DFT results

DFT-r2SCAN predicts that a neutral Sr monovacancy in SrPdIn in P31m, #157 (27-atom host supercell) has a mean density of states in a window of roughly ±0.4 eV centred on EF of 0.513 states/eV per atom.
r2SCAN-L gives InAuCuBi in P3m1 a mean density of states in a window of roughly ±0.4 eV centred on EF of 0.375 states/eV per atom.
r2SCAN+D3(BJ) gives MgZnGa in P-6m2 a mean density of states in a window of roughly ±0.4 eV centred on EF of 0.273 states/eV per atom.
SCAN+rVV10 gives a neutral Ru vacancy in K2RuBr6 in Fm-3m (36-atom cell) (remark: doubtful: the run may have ended in a false, metastable or unconverged electronic or spin state) a mean density of states in a window of roughly ±0.4 eV centred on EF of 0.770 states/eV per atom, a spin polarization near the Fermi level of -31.04 %, a net μ_spin per cell of 7.74 μB and a largest local magnetic moment (spin contribution) of 1.783 μB.